Calculated properties

Task: estimate the DD-RSH-CAM result for a P-for-Zr substitution (PZr) in m-zirconia.
Answer: shortest P–O separation, defect charge +1 1.51 Å, P dopant offset from the lattice site at q = +1 0.70 Å, shortest P–O separation, defect charge -1 1.62 Å and P dopant offset from the lattice site at q = -1 0.64 Å

Task: estimate the DFT (r2SCAN) result for P on Zn's site in ZnInGaO4 [R3m].
Answer: shortest P–O separation, defect charge +3 1.55 Å and P dopant offset from the lattice site at q = +3 0.18 Å

Q: What does DFT (r2SCAN) give for a P-for-Pb substitution (PPb) in rhombohedral ordered PbZr0.5Ti0.5O3 [R3m] (site 3a, first coordination shell 9 × O, average site–O distance 2.77 Å) (remark: this charge state isn't settled)?
A: The shortest P–O separation, defect charge -1 is 1.68 Å and the P dopant offset from the lattice site at q = -1 is 1.07 Å.

Q: What does hybrid DFT (HSE06) give for P on O's site in monoclinic HfO2 [P21/c] (on the 4e site with 3 Hf + 1 O neighbours at a mean 2.19 Å)?
A: The shortest P–O separation, defect charge +5 is 1.57 Å, the P dopant offset from the lattice site at q = +5 is 1.33 Å, the shortest P–O separation, defect charge +3 is 1.65 Å, the P dopant offset from the lattice site at q = +3 is 1.35 Å, the shortest P–O separation, defect charge +1 is 1.78 Å and the P dopant offset from the lattice site at q = +1 is 1.35 Å.

Task: estimate the DFT (r2SCAN) result for P on Si's site in ZrSiO4 [I41/amd].
Answer: shortest P–O separation, defect charge 0 1.51 Å, P dopant offset from the lattice site at q = 0 0.03 Å, shortest P–O separation, defect charge -1 1.56 Å and P dopant offset from the lattice site at q = -1 1.09 Å

Task: estimate the DD-RSH-CAM result for a P-for-O substitution (PO) in ZnO (zinc oxide) (remark: this charge state isn't settled).
Answer: shortest P–O separation, defect charge +5 1.57 Å, P dopant offset from the lattice site at q = +5 1.66 Å, shortest P–O separation, defect charge +4 1.56 Å, P dopant offset from the lattice site at q = +4 2.06 Å, shortest P–Zn separation, defect charge 0 2.26 Å and P dopant offset from the lattice site at q = 0 0.09 Å

Q: What does hybrid DFT (HSE06) give for a P-for-O substitution (PO) in sapphire (alumina)?
A: The shortest P–O separation, defect charge +3 is 1.65 Å, the P dopant offset from the lattice site at q = +3 is 1.30 Å, the shortest P–O separation, defect charge +1 is 1.82 Å, the P dopant offset from the lattice site at q = +1 is 0.40 Å, the shortest P–Al separation, defect charge 0 is 2.11 Å and the P dopant offset from the lattice site at q = 0 is 0.18 Å.

Task: estimate the DD-RSH-CAM result for the P interstitial (P_i) in alpha-niobium dioxide (remark: this charge state isn't settled).
Answer: shortest P–O separation, defect charge +1 1.64 Å, shortest P–O separation, defect charge -1 1.71 Å and shortest P–O separation, defect charge -3 2.30 Å

Task: estimate the DFT (r2SCAN) result for P on Hf's site in HfSiO4 [I41/amd].
Answer: shortest P–O separation, defect charge +1 1.61 Å, P dopant offset from the lattice site at q = +1 0.81 Å, shortest P–O separation, defect charge -1 1.73 Å, P dopant offset from the lattice site at q = -1 0.58 Å, shortest P–O separation, defect charge -2 1.83 Å and P dopant offset from the lattice site at q = -2 0.35 Å

Q: What does hybrid DFT (HSE06) give for a P-for-Ge substitution (PGe) in α-quartz germanium dioxide [P3_121]?
A: The shortest P–O separation, defect charge +1 is 1.53 Å and the P dopant offset from the lattice site at q = +1 is 0.09 Å.

Q: What does DFT (r2SCAN) give for a P-for-F substitution (PF) in rhombohedral yttrium oxyfluoride?
A: The shortest P–O separation, defect charge 0 is 1.81 Å, the P dopant offset from the lattice site at q = 0 is 0.83 Å, the shortest P–Y separation, defect charge -1 is 2.56 Å, the P dopant offset from the lattice site at q = -1 is 0.12 Å, the shortest P–Y separation, defect charge -2 is 2.51 Å and the P dopant offset from the lattice site at q = -2 is 0.10 Å.

Task: estimate the DFT (r2SCAN) result for a P-for-Mg substitution (PMg) in MgO (magnesium oxide).
Answer: shortest P–O separation, defect charge +3 1.76 Å, P dopant offset from the lattice site at q = +3 0.00 Å, shortest P–O separation, defect charge +1 1.73 Å and P dopant offset from the lattice site at q = +1 0.35 Å

Task: estimate the hybrid DFT (HSE06) result for a P-for-O substitution (PO) in ceria (CeO2) [Fm-3m] (remark: this charge state isn't settled).
Answer: shortest P–O separation, defect charge +7 1.53 Å, P dopant offset from the lattice site at q = +7 1.61 Å, shortest P–O separation, defect charge +5 1.59 Å, P dopant offset from the lattice site at q = +5 0.45 Å, shortest P–Ce separation, defect charge -1 2.56 Å and P dopant offset from the lattice site at q = -1 0.00 Å

Task: estimate the DD-RSH-CAM result for the P interstitial (P_i) in cubic perovskite strontium titanate (remark: this charge state isn't settled).
Answer: shortest P–O separation, defect charge +5 1.51 Å, shortest P–O separation, defect charge +3 1.60 Å and shortest P–O separation, defect charge -1 1.66 Å

Task: estimate the DFT (r2SCAN) result for the P interstitial (P_i) in B-niobium pentoxide (remark: this charge state isn't settled).
Answer: shortest P–O separation, defect charge +5 1.66 Å, shortest P–O separation, defect charge +4 1.67 Å, shortest P–O separation, defect charge +2 1.56 Å and shortest P–O separation, defect charge -1 1.76 Å

Task: estimate the hybrid DFT (HSE06) result for P on O's site in cubic Sc2O3 [Ia-3].
Answer: shortest P–O separation, defect charge +5 1.58 Å, P dopant offset from the lattice site at q = +5 2.15 Å, shortest P–O separation, defect charge +3 1.66 Å, P dopant offset from the lattice site at q = +3 1.81 Å, shortest P–O separation, defect charge +1 1.74 Å and P dopant offset from the lattice site at q = +1 0.89 Å